HfTeH2(11-20) (No. 160), 8.9 Å thick film; sX-LDA; ionization potential 5.24 eV
SnHgAg2Se2Te2 (No. 5), Mn_Ag, 1 out of 8; GGA-PBEsol (remark: doubtful: the moment doesn't fit the electron count, so bands are partly filled on this k-mesh); net spin moment of the cell 4.335 μB; largest spin moment on one atom 4.023 μB
RbGeSbBr6 (No. 149), neutral Va_Br, 27-atom host supercell; GGA-PBEsol; net spin moment of the cell 1 μB; largest spin moment on one atom 0.317 μB
SiWO5 (C2/c), Sb substituting for Si, 1 in 4; HISS; calculated widest gap near the Fermi level 3.593 eV; calculated gap between filled and empty levels 0.816 eV; net spin moment of the cell 1 μB; largest spin moment on one atom 0.123 μB
Ga4Y(100) (No. 74), 6.6 Å thick film; GGA-PBEsol; surface energy 0.97 J/m2
digallium tetraiodide (GaI2) (No. 12), Si_Ga, 1 out of 8; SevenNet-0 (machine-learned potential) (remark: doubtful: it includes the strain energy of another functional's geometry); substitution energy 0.95 eV
CoCr3Te4Br4 (No. 1); HISS; calculated band gap 0.47 eV
beta1-AlCu3, Cd_Al, 1 out of 8; r²SCAN; lattice constant a 5.812 Å; mean distance from the doped site to its 8 nearest neighbours 2.595 Å; change in volume per atom 1.544 %